Simulation summary

1. cubic Y2O3 (space group Ia-3), Fe on Y's site, charge -2, spin 3/2, on the Y site with 6 O at a mean 2.28 Å, about C1 symmetry, nucleus: O with 4 Y at 2.23 to 2.29 Å, 3.57 Å from the atom with the most spin: DD-PBE0 on HSE06 geometries a$_{iso}$(¹⁷O) 2.70 MHz, anisotropic part b of the ¹⁷O hyperfine interaction (A∥ = a$_{iso}$ + 2b) 0.33 MHz, quadrupolar coupling constant χ of oxygen-17 -0.76 MHz, Voronoi atomic spin population ρ -0.027 electrons
2. a-InGaO (In:Ga = 1:2), O atom (bonded to 1 In and 2 Ga; 2.23 Å from the defect) at interstitial H (charge +1; as a hydroxyl; nearest metals Ga at 2.5 Å, In at 2.9 Å, In at 2.9 Å, Ga at 3.0 Å and Ga at 3.2 Å): r2SCAN meta-GGA (remark: such values missed their lab check; a learned potential made the glass; the structure isn't a minimum in HSE06) NQCC C_Q for ¹⁷O 5.10 MHz, η (EFG) 0.20
3. atomic N coadsorbed with 2.9 preadsorbed (CH$_3$)$_3$CN per nm² on Mo(110), cell cross-section 1.75 nm^2: rev-vdW-DF2 (remark: this method missed its lab check on clean surfaces; the clean surface's cell may differ in width) shift in adsorption energy vs. the clean surface (positive if weaker) -0.08 eV
4. ruthenium (0001) bearing a complete H adlayer in the fcc positions, C atom (in a molecule with no bond to the surface; bonded to H, 2 C and Hf; one of 5 alike) of intact adsorbed HfCp(NMe2)3, 0.99 nm⁻² coverage: r²SCAN on r²SCAN+rVV10 geometries (remark: at best metastable, as a reacted form is lower) initial-state Bader charge of C (no core hole) -0.21 e, highest minus lowest initial-state C 1s core-level shift (CLS) among like atoms 0.15 eV
5. As on Si's site near the interface of SiO2 on Si0.75Ge0.25(001) strained to Si, site in the amorphous SiO$_2$ film, 1.2 Å off interface 1, CN = 4 (O): HISS (remark: one site in one model; includes a wider rearrangement of the stack; the defect moves or rebonds away from this site; the same calculation in HSE06 missed its lab check) U_eff (q = 0) 0.15 eV
6. β-SiC, Mn$_\text{Si}$, 3C polytype, charge 0, spin 3/2, about Cs symmetry, nucleus: Si with 4 C at 1.85 to 1.89 Å, 3.13 Å from the atom with the most spin: PBEsol on HSE06 geometries Voronoi atomic spin population ρ 0.027 electrons
7. alpha-cristobalite SiO$_2$ (101) surface, single silanol coverage 4.9 /nm², reaction O-H* + ReF6 → O-ReF5* + HF (first ligand exchange), periodic surface cell, 1.63 nm²: transition-state theory on HSE06-D3(BJ)//r²SCAN+rVV10 with a ωB97M-V cluster correction (remark: r2SCAN+rVV10 missed its lab check on barriers) log10 of the surface reaction rate constant in s⁻¹, starting from the adsorbed state, at 300 °C 6.1, log10 of the surface reaction rate constant in s⁻¹, starting from the adsorbed state, at 400 °C 6.8
8. W_Al at the Al$_3$Sc(111)/α-quartz SiO$_2$(0001) coincidence interface with O-terminated SiO$_2$, A = 0.87 nm² per solute, coincidence lattice of 3:4 surface meshes, azimuthal rotation 30°, SiO$_2$ strained by 1.7% and 1.7%: r2SCAN meta-GGA (remark: not checked against measurements; an idealized interface, with no sites tried inside the SiO2; the partner has distorted; a lower structure may exist) solute binding energy at the most stable site relative to a substitutional site in bulk Al$_3$Sc, negative if bound -0.44 eV